Calculated properties

We ran r2SCAN+rVV10 on a shorted capacitor of wurtzite Al0.67Sc0.33N (0001) between Ru(0001) electrodes (10 cation planes thick, ordered alloy with zigzag chains of the rarer cation, hcp Ru strained to fit the film, abrupt single-domain model, at the interface that the polarization points away from) (remark: not checked against measurements) and found that its Sc(film)–Ru(electrode) contacts per unit interface area is 13.3 per nm², its closest Sc(film)···Ru(electrode) contact is 2.69 Å and its average Sc(film)–Ru(electrode) bond length is 3.13 Å.